[DFT (r2SCAN)] Sc2Zr3Fe2 (C2/m): plasma frequency = 2.32 eV, rms Fermi velocity = 2.25 ×10⁵ m/s, resistivity times mean free path = 22.6 ×10⁻¹⁶ Ω m², lowest plasma frequency = 1.28 eV, highest plasma frequency = 2.88 eV, resistivity times mean free path along best axis = 15.5 ×10⁻¹⁶ Ω m²
[r2SCAN+rVV10] Ba6As2NS (#14): plasma frequency = 0.86 eV, rms Fermi velocity = 1.92 ×10⁵ m/s, resistivity times mean free path = 137 ×10⁻¹⁶ Ω m², lowest plasma frequency = 0.74 eV, highest plasma frequency = 1.04 eV, resistivity times mean free path along best axis = 98.8 ×10⁻¹⁶ Ω m²
[DFT (r2SCAN)] florenskyite (TiFeP): plasma frequency = 2.20 eV, rms Fermi velocity = 2.02 ×10⁵ m/s, resistivity times mean free path = 22.6 ×10⁻¹⁶ Ω m², lowest plasma frequency = 1.91 eV, highest plasma frequency = 2.40 eV, resistivity times mean free path along best axis = 19.1 ×10⁻¹⁶ Ω m²
[DFT (r2SCAN)] Sc5Au3 (#193): plasma frequency = 1.75 eV, rms Fermi velocity = 1.31 ×10⁵ m/s, resistivity times mean free path = 23.0 ×10⁻¹⁶ Ω m², lowest plasma frequency = 1.70 eV, highest plasma frequency = 1.86 eV, resistivity times mean free path along best axis = 19.8 ×10⁻¹⁶ Ω m²